Simulation summary

1. Co2LiO4 in No. 15: DFT-HSE06 calculated band gap 2.57 eV